Formula & Space group & System & Functional & Remark & Result \\
\hline
HfTiO4 & P-4m2 & - & TPSS & doubtful & directionally averaged hole effective mass (harmonic mean) 1.212 mₑ \\
Pb2SSe & R-3m & - & PBEsol & - & elastic stiffness coefficient c33 81.14 GPa; elastic stiffness coefficient c44 49.33 GPa; Hill-averaged Poisson ratio 0.266; aggregate compressional wave velocity V_P 3.494 km s⁻¹; isotropic aggregate V_S 1.974 km s⁻¹; elastic Debye temperature θ_D 217.8 K \\
BGaNSb & R3m & - & SevenNet-0 (machine-learned potential) & - & Hill shear modulus 15.82 GPa; Young's modulus E in the Hill approximation 42.73 GPa; elastic stiffness coefficient c11 81.08 GPa; elastic stiffness coefficient c12 53.31 GPa; elastic stiffness coefficient c13 22.53 GPa; elastic stiffness coefficient c33 75.68 GPa \\
Ca2CdGe & Fmmm & uniaxially strained by -1% along [001] & PBE & - & d_max from Ge to its first coordination shell 3.260 Å; avg. transverse strain ε_T 0.237 % \\
Al2CoCu & P4/mmm & - & MACE-MPA-0 (machine-learned potential) & - & elastic stiffness coefficient c44 101.4 GPa; Hill-averaged Poisson ratio 0.303; aggregate compressional wave velocity V_P 6.488 km s⁻¹; isotropic aggregate V_S 3.447 km s⁻¹; elastic Debye temperature θ_D 497.2 K \\
NbO4Zr & R-3m & uniaxially strained by -1.5% along [11-20] & PBEsol & - & computed band-gap energy 0.00 eV \\
Al2PAs & P3m1 & -4.5% biaxial strain in the (11-20) plane & r2SCAN & - & directionally averaged hole effective mass (harmonic mean) 0.419 mₑ; E_strain 46.24 meV per atom; mean in-plane stress (negative in compression) -7.439 GPa \\
N4Ru3W & P-3m1 & - & PET-MAD-S 1.6 (machine-learned potential) & - & E_f 0.26 eV atom⁻¹ \\